## N at the Σ5 (310)[001] symmetric tilt grain boundary in fcc Au, one solute atom per 0.54 nm²
r2SCAN results
remark: not checked against measurements
solute segregation energy at the fracture surface, lowest-energy site of both surfaces, relative to an interstitial site in bulk Au (negative means attraction to the surface): -1.36 eV

## amorphous gallium-zinc oxide (2:1 Ga:Zn), O atom (bonded to 2 Ga and 1 Zn; to 3 Ga and 1 Zn without the defect; 3.59 Å from the defect) at an O vacancy (charge +2; the missing O was bonded to 2 Ga and 1 Zn; nearest metals Zn at 1.7 Å, Ga at 2.2 Å, Ga at 2.6 Å, Ga at 3.1 Å and Zn at 3.1 Å)
LAK on r2SCAN geometries results
remark: such values missed their lab check; a learned potential made the glass; includes a lasting rearrangement of the glass
¹⁷O quadrupole coupling C_Q (eQV_zz/h): 4.92 MHz

## stack of 6 WS2 monolayers in AbA/BcB/AbA/BcB/CaC/AbA order from the bottom, stacking notation starts at the bottom, capitals mark anions
r2SCAN+rVV10 results
remark: not checked against measurements
average electrostatic potential at the atoms of layer 5 relative to those of layer 4 (layers numbered from the bottom): -55.4 mV
net electron transfer from layer 4 to the overlying layer 5: 1.69 ×10¹² cm⁻²
average electrostatic potential at the atoms of layer 6 relative to those of layer 5 (layers numbered from the bottom): -60.6 mV
net electron transfer from layer 5 to the overlying layer 6: 1.70 ×10¹² cm⁻²

## F atom transfer from adsorbed PF2 to the Si-terminated Mo5Si3(110) surface, leaving PF*
RPBE//rev-vdW-DF2 results
E_a from the adsorbed reactant: 0.93 eV

## interstitial O near the interface of HfO2/SiO2 on Si(110), interface 1: SiO2/top Si(110) face, depth into amorphous SiO2: 0.7 Å, bonded neighbors: 2 Si (charge 0), 2 Si (charge -2)
HISS results
remark: one site in one model; shallow levels aren't counted; the defect moves or rebonds away from this site
stable charge state throughout the Si band gap: 0.00 e

## H2O_ads + F_ads → HF_ads + OH_ads on mixed Al/Cu-terminated η2-CuAl(001) (b < c < a)
RPBE//rev-vdW-DF2 results
remark: not checked against measurements
Δ_rE for separately adsorbed species: 0.91 eV

## hexagonal Os in P63/mmc, #194, self-supporting film (orientation (0001), thickness 1.08 nm), slab of 5 atomic layers, ordered H adlayer (7.7 atoms/nm²) on the top surface, 300 K, transport along [1-100]
PBEsol on rescaled r2SCAN geometries results
remark: not checked against measurements
ballistic conductance per width G/W at -0.2 eV relative to the Fermi level: 17.9 G₀/nm
ballistic conductance per width G/W at -0.1 eV relative to the Fermi level: 18.7 G₀/nm
ballistic conductance per width G/W at +0.1 eV relative to the Fermi level: 18.9 G₀/nm
ballistic conductance per width G/W at +0.2 eV relative to the Fermi level: 19.4 G₀/nm

## the gas-phase protolysis W(NH2)2F4 + NH3 → W(NH2)3F3 + HF
ωB97X-D3(BJ) results
S(TS) − S(separated reactants) at 298 K and 1 bar on the singlet spin surface: -167.7 J/(mol K)
ΔZPE‡ (singlet, relative to separated reactants): 8.0 kJ mol⁻¹